According to PBE0-D3(BJ)//ωB97X-D3(BJ), the MoO2⁺ + S + 2e⁻ channel in electron ionization of gaseous MoO2S (remark: not checked against measurements) has a reaction threshold energy from thermochemistry at 0 K of 12.83 eV.
At the GGA-PBEsol level, an adsorbed zinc cluster of 5 atoms on clean monoclinic HfO2(-111) (lowest form found, unreacted with the surface) (remark: the same calculation in r2SCAN+rVV10 missed its lab check) shows an energy released per atom when isolated adatoms aggregate into the cluster (positive if exothermic) of 0.33 eV, an E_(N−1) + E1 − EN (adsorbed clusters and isolated adatom) of 0.49 eV, an energy per atom relative to the bulk metal of 0.88 eV, an average binding energy per atom of the supported cluster, free-atom reference (positive = bound) of 0.71 eV and a fragmentation energy, N → 3 + 2 atoms, both fragments adsorbed of 0.69 eV.